Computed values

- CrTi3TaC5 in R3m, Hf substituting for Ti (site 3 of 3), 1 in 12: MACE-MPA-0 (machine-learned potential) substitution energy 0.10 eV
- SnCoY in Pnma, Al_Co, sublattice concentration 1/8: PET-OMat-S (machine-learned potential) substitution energy 0.11 eV
- Hg2Cd4S3Se3 in Pmm2, As_Se (site 1 of 3), sublattice concentration 1/6: DFT-PBEsol substitution energy 1.94 eV
- hexagonal trinickel nitride, Al_Ni, sublattice concentration 1/18: DFT-r2SCAN substitution energy -0.80 eV
- Hf2ScYP4 in P2/m, As_P (next to 3 Hf, 1 Sc and 2 Y), sublattice concentration 1/16: DFT-r2SCAN substitution energy 0.42 eV
- Zn6MgS3Te4 in Cm, I_Te (site 3 of 4), sublattice concentration 1/12: DFT-PBEsol (remark: doubtful) substitution energy 0.83 eV
- low-pressure magnesium boronitride, Ta_Mg (3-fold site), sublattice concentration 1/24: PET-OMat-S (machine-learned potential) substitution energy 1.70 eV
- RhSn2 in Fm-3m, Al substituting for Sn, 1 in 16: r2SCAN+SOC substitution energy -0.29 eV
- HgCdSSe in Pm, Mg_Cd (site 1 of 2), sublattice concentration 1/8: DFT-HSE06 (remark: doubtful: it includes the strain energy of another functional's geometry) substitution energy -1.41 eV
- Ni3PtSi2 in P4mm, Ge_Si (next to 5 Ni and 4 Pt), sublattice concentration 1/8: OFR2 (remark: doubtful: it includes the strain energy of another functional's geometry) substitution energy 0.75 eV
- Pt4S4Se3Te in P3m1, Cr_Pt (next to 6 Se), sublattice concentration 1/12: DFT (LDA) (remark: doubtful: it includes the strain energy of another functional's geometry) substitution energy -0.23 eV
- Zn2Ir4TiHf in P4/mmm, Zr_Ti, sublattice concentration 1/4: DFT-PBEsol substitution energy 0.27 eV
- Ge3N4 in I41/amd, Nb substituting for Ge (4-fold site), 1 in 12: TPSS (remark: doubtful: it includes the strain energy of another functional's geometry) substitution energy -0.27 eV
- pentaniobium trisilicide in Fmmm, In_Si (site 3 of 3), sublattice concentration 1/12: r2SCAN+SOC (remark: doubtful: it includes the strain energy of another functional's geometry) substitution energy 3.03 eV
- niobium monoarsenide in I41md, Mn_As, sublattice concentration 1/18: SevenNet-0+D3(BJ) (machine-learned potential) substitution energy 2.72 eV
- Ti3Al in P63/mmc, Cr substituting for Al, 1 in 6: DFT-r2SCAN substitution energy 1.92 eV
- B2 RuTi, Hf_Ru, sublattice concentration 1/16: DFT-HSE06 substitution energy 4.14 eV
- Hf3CSb in Cmcm, O_C, sublattice concentration 1/6: SevenNet-l3i5 (machine-learned potential) substitution energy -2.53 eV
- trinickel silicide in Pm-3m, Zn_Ni, sublattice concentration 1/24: r2SCAN+rVV10 substitution energy 0.41 eV
- FeSi-type AlPt, Sb_Pt, sublattice concentration 1/16: PET-OMat-S (machine-learned potential) substitution energy 3.86 eV
- cubic titanium(IV) carbide, Pd_Ti, sublattice concentration 1/16: DFT-PBEsol substitution energy 4.91 eV
- NaCrSe2 in R3m, S substituting for Se (site 2 of 2), 1 in 14: DFT-r2SCAN substitution energy -0.28 eV
- hexagonal close-packed aluminium, Sn_Al, sublattice concentration 1/48: mBEEF (remark: doubtful: it includes the strain energy of another functional's geometry) substitution energy 0.71 eV
- Co6NbTi in P-6m2, W_Nb, sublattice concentration 1/6: DFT-HSE06 substitution energy 0.52 eV